DFT results

phonons at Γ and the response to a field (r2SCAN+rVV10) predicts that BiCd2SbI4 [R3m] (temperature: 600, bands: hse06, carriers: electrons, doping: 19) has a static dielectric constant εs (AMSET input) of 11.2 and an effective PO phonon energy ħω_PO of 14 meV.